DFT results

compound  space group  functional  formation energy [eV atom⁻¹]
BaPb3O4  P-62c  DFT (r2SCAN)  -1.72